Calculated properties

Task: estimate the B2GP-PLYP-D3(BJ)//ωB97X-D3(BJ) result for the gas-phase dissociative electron attachment e⁻ + GeMe2(NMe2) → GeMe(NMe2) + CH3⁻ (remark: not checked against measurements).
Answer: 0 K thermochemical threshold energy 1.47 eV

Task: estimate the ωB97M-V//ωB97X-D3(BJ) result for the dissociative (e,2e) reaction of gas-phase RuF yielding Ru⁺ and atomic F (remark: not checked against measurements; an atom's spin-orbit lowering may be too small).
Answer: 0 K thermochemical threshold energy 11.44 eV

Q: What does B2GP-PLYP-D3(BJ)//ωB97X-D3(BJ) give for the gas-phase ion-pair formation e⁻ + Ru(CO)2(PMe3) → Ru(CO)2⁻ + PMe3⁺ + e⁻ (remark: not checked against measurements)?
A: The 0 K thermochemical threshold energy is 8.46 eV.

Task: estimate the PBE0-D3(BJ)//ωB97X-D3(BJ) result for the gas-phase dissociative ionization e⁻ + RhMe(CO)3 → Rh(CO)3⁺ + CH3 + 2 e⁻ (remark: not checked against measurements).
Answer: 0 K thermochemical threshold energy 9.83 eV

Q: What does CCSD(T)//ωB97X-D3(BJ) give for the gas-phase dissociative ionization e⁻ + PH2(tBu) → PH(tBu)⁺ (rearranged) + H + 2 e⁻ (remark: not checked against measurements)?
A: The 0 K thermochemical threshold energy is 10.21 eV.

Q: What does B2GP-PLYP-D3(BJ)//ωB97X-D3(BJ) give for the gas-phase ion-pair formation e⁻ + ZrCl2(OEt) → ZrCl(OEt)⁺ + Cl⁻ + e⁻ (remark: not checked against measurements)?
A: The 0 K thermochemical threshold energy is 8.23 eV.

Task: estimate the B2GP-PLYP-D3(BJ)//ωB97X-D3(BJ) result for the gas-phase dissociative ionization e⁻ + PH2(OMe) → PH(OMe) + H⁺ + 2 e⁻ (remark: not checked against measurements).
Answer: 0 K thermochemical threshold energy 16.78 eV

Task: estimate the CCSD(T)//ωB97X-D3(BJ) result for the ionizing collision of an electron with a free ReI$_{2}$ molecule producing ReI + I⁺ + 2e (remark: not checked against measurements; includes a large, rough spin-orbit shift; a ground state's spin is unsure).
Answer: 0 K thermochemical threshold energy 13.54 eV

Q: What does ωB97M-V//ωB97X-D3(BJ) give for the gas-phase ion-pair formation e⁻ + Ir(acac)(CO) → Ir(CO)⁺ + acac⁻ + e⁻ (acac: acetylacetonato) (remark: not checked against measurements)?
A: The 0 K thermochemical threshold energy is 9.21 eV.

Task: estimate the PBE0-D3(BJ)//ωB97X-D3(BJ) result for the ionizing collision of an electron with a free BF$_{2}$Br molecule producing BF$_{2}$ + Br⁺ + 2e (remark: not checked against measurements).
Answer: 0 K thermochemical threshold energy 16.10 eV

Task: estimate the PBE0-D3(BJ)//ωB97X-D3(BJ) result for the gas-phase dissociative ionization e⁻ + Cu(dmap)2 → Cu(dmap) + dmap⁺ (rearranged) + 2 e⁻ (dmap: 1-dimethylamino-2-propoxo) (remark: not checked against measurements).
Answer: 0 K thermochemical threshold energy 8.61 eV

Task: estimate the r²SCAN-D4//ωB97X-D3(BJ) result for the ionizing collision of an electron with a free SiH$_{2}$Cl molecule producing SiH$_{2}$ + Cl⁺ + 2e (remark: not checked against measurements).
Answer: 0 K thermochemical threshold energy 17.07 eV

Task: estimate the PBE0-D3(BJ)//ωB97X-D3(BJ) result for the gas-phase ion-pair formation e⁻ + InBr3(NHMe2) → InBr2(NHMe2)⁺ + Br⁻ + e⁻ (remark: not checked against measurements).
Answer: 0 K thermochemical threshold energy 6.83 eV

Task: estimate the r²SCAN-D4//ωB97X-D3(BJ) result for dissociative electron ionisation of an isolated Mo(CO)$_{2}$ molecule into Mo(CO)⁺, neutral CO and 2 outgoing electrons (remark: not checked against measurements; a ground state's spin is unsure).
Answer: 0 K thermochemical threshold energy 8.65 eV

Task: estimate the r²SCAN-D4//ωB97X-D3(BJ) result for the gas-phase ion-pair formation e⁻ + TiCl3I → TiCl3⁺ + I⁻ + e⁻ (remark: not checked against measurements).
Answer: 0 K thermochemical threshold energy 8.35 eV

Task: estimate the r²SCAN-D4//ωB97X-D3(BJ) result for the polar dissociation of an isolated SnH$_{2}$(C$_{2}$H$_{4}$) molecule to SnH$_{2}$⁻ and C$_{2}$H$_{4}$⁺ by electron impact (remark: not checked against measurements).
Answer: 0 K thermochemical threshold energy 9.50 eV